{"compound": "clean Co(0001) compared with amorphous SiO2 with an OH density of 4.1 nm⁻²", "system": "initial uptake of tricarbonyl(trimethylenemethane)ruthenium after the inhibitor ethanol (100 Pa; a layer with a one-molecule gap in each cell wherever it stays), p_precursor = 10 Pa", "method": "transition-state theory on rev-vdW-DF2//r²SCAN+rVV10 (no better than guessing on published processes)", "remark": "this method missed its lab check on sticking probabilities; first steps on ideal surfaces, not a film's selectivity; one patch of a glass that a learned potential made; the reference surface relaxed to a lower form; the slab has a lower form; this approach missed its lab check on selectivity; uptake on Co(0001) is rough", "log10 of the uptake rate ratio of Co(0001) to SiO2 at 150 °C": -4.5}